DFT results

## monoclinic HfO2 [P21/c], vacancy of O next to a vacancy of O, charge -1, spin 1/2, on the O site with 4 Hf at a mean 2.20 Å and the O site with 4 Hf at a mean 2.20 Å, about Ci symmetry, nucleus: Hf with 7 O at 2.02 to 2.25 Å, 3.91 Å from the atom with the most spin, mean of 2 alike
DD-PBE0 on HSE06 geometries results
site spin magnetisation (Voronoi-cell integration): 0.001 electrons